Simulation summary

Compound & Space group & Case & Theory & Remark & Surface energy γ [J/m^2] \\
\hline
HfY₂S₅ & Pnma & (011) slab & r²SCAN+rVV10 & - & 0.86 \\
ZnCdGe₂As₄ & I4̄ & (110) slab & r²SCAN & - & 0.63 \\
Ce2BiO6 & I4/mmm & (101) surface & r²SCAN+rVV10 & - & 1.12 \\
BaMg₃GeBiF & P3̄m1 & (0001) slab & r²SCAN+rVV10 & - & 0.50 \\
Sm2Pt3Ge5 & Ibam & (101) surface & r²SCAN & - & 0.91 \\
InMg₂PN₄ & I4̄2m & (110) slab & r²SCAN+rVV10 & - & 2.33 \\
Cs₂SH₂Se & P4₂/m & (101) slab & r²SCAN+rVV10 & - & 0.24 \\
SnNi₂Y₂ & Immm & (011) slab, spin polarization neglected & r²SCAN & - & 1.35 \\
GaSi₂₃ & Pm3̄n & (210) slab & r²SCAN & perhaps lowered by a distortion & 1.07 \\
copper titanate (CuTiO₃) & Imm2 & (010) slab & r²SCAN+U & perhaps lowered by a distortion & 0.97 \\
CdPbTeO₆ & P3̄1c & (0001) slab & r²SCAN+rVV10 & - & 0.75 \\
TiCrN₂ & R3̄m & (101̄7) slab & r²SCAN & - & 1.90 \\